At the DFT-r2SCAN level, a Ti_i^0 center in Ti4C2AsSe in P-6m2 (32-atom cell, from the pure elements) shows a ΔEf of 3.78 eV.
At the DFT-PBEsol level, a neutral Ga vacancy (12-fold site) in SrZn3Ga9 in P-1 (26-atom cell) (remark: doubtful: a label or description may not fit the structure that was computed) shows a near-Fermi-level density of states (DOS, window half-width ≈ 0.4 eV) of 0.369 states/eV per atom.
According to DFT-r2SCAN, a Nb_Bi center in Bi2Si3O9 in P6_3/m (1 in 4) has a unit-cell edge length a of 6.723 Å, a c-axis lattice parameter of 9.542 Å, an average of the 3 shortest interatomic distances from the doping site of 2.030 Å and a per-atom volume change ΔV/V0 of -3.021 %.
According to DFT-HSE06, Ir3Rh3Pt2Al8 in Fmm2 has a cell volume per atom of 13.5 A^3/atom.
According to DFT-HSE06, BeCdSe2 in I-42d has a calculated widest DOS gap near the Fermi level EF of 2.780 eV and a calculated electronic gap between occupied and empty levels of 2.780 eV.
At the DFT-PBEsol level, a Cs_K^0 center in Cs2RbK2CuSb2 in R-3m (32-atom cell, from the pure elements) shows a ΔEf of 0.14 eV.
At the AM05 level, a Li_Cd center (site 2 of 3) in Cd3PCl3 in Pm (1 in 12) (remark: doubtful: it includes the strain energy of another functional's geometry) shows an energy of substitution of -0.50 eV.
At the SOGGA level, a Hf_Nb center in NbNiB in P-62m (1 in 9) (remark: doubtful: the average over energy may be far from the value at the Fermi level itself, and can even change the other way) shows a near-Fermi-level density of states (DOS, window half-width ≈ 0.4 eV) of 0.627 states/eV per atom.
According to HSE12s, a W_i^0 center in WMo2VSe8 in Pmm2 (24-atom cell) has a net spin magnetic moment per cell of 4.302 μ_B and a largest atomic spin magnetic moment of 2.224 μ_B.
At the DFT-PBEsol level, Cs2MgBr4 in I4/mmm shows a conduction-band effective mass of 0.36 m_0.
At the DFT-PBEsol level, a Ru_Ge center in Sr2GeO4 in P2_1/c (1 in 4) shows an energy of substitution of 4.23 eV.
At the DFT (LDA) level, the (110) surface of Ti4IrAu in P4/mmm (4.3 Å film) shows an E_vac − EF of 3.74 eV.
According to HSE12, the (11-20) surface of MgZnS2 in P3m1 (3.9 Å film) has a calculated direct band gap of 4.788 eV.
At the r2SCAN+rVV10 level, a Co_Pd^0 center in CoPdNi2 in Cm (36-atom cell, from the pure elements) (remark: doubtful: it includes the strain energy of another functional's geometry) shows a ΔEf of -0.11 eV.
According to DFT-HSE06, ZrPt3Al2 in P6_3/mmc has a near-Fermi-level density of states (DOS, window half-width ≈ 0.4 eV) of 0.313 states/eV per atom.
According to PET-MAD-S 1.6 (machine-learned potential), VW3CN3 in P3m1 has a cell volume per atom of 9.9 A^3/atom.
At the DFT-r2SCAN level, MgCd3AsSe2I in P1 shows a conduction-band effective mass of 0.13 m_0.
At the DFT-HSE06 level, CaY4Pt5 in P4/mmm (remark: doubtful: it includes the strain energy of another functional's geometry) shows an E_f of -1.26 eV per atom.
At the DFT-r2SCAN level, a Hg_Ag center in AgH3NBr in P2_1/m (1 in 8) shows a unit-cell edge length a of 4.284 Å, a cell parameter along the b axis of 5.851 Å, a c-axis lattice parameter of 6.920 Å, a ⟨dNN⟩ at the dopant site of 2.433 Å and a per-atom volume change ΔV/V0 of 1.792 %.
According to PET-OMat-S (machine-learned potential), the (100) surface of HfNb2Si2 in P4/mbm (3.4 Å film) has an E_surf of 2.54 J/m².
At the HSEsol level, TaSi7C8 in Cm shows a near-Fermi-level density of states (DOS, window half-width ≈ 0.4 eV) of 0.107 states/eV per atom.
At the DFT-r2SCAN level, the (100) facet of ScBiSe3 in P2_1/m (13.0 Å film) shows an EA of 5.28 eV.
According to DFT-PBEsol, the (010) facet of ordered LiBr0.5I0.5 in Cm (8.6 Å film) has an ionization potential (IP) of 6.68 eV.
According to r2SCAN+D3(BJ), a Ge_Bi center (site 1 of 2) in Bi2InSb3Te9 in P3m1 (1 in 6) has a unit-cell edge length a of 4.293 Å, a c-axis lattice parameter of 30.82 Å, an average of the 6 shortest interatomic distances from the doping site of 3.070 Å and a per-atom volume change ΔV/V0 of -1.460 %.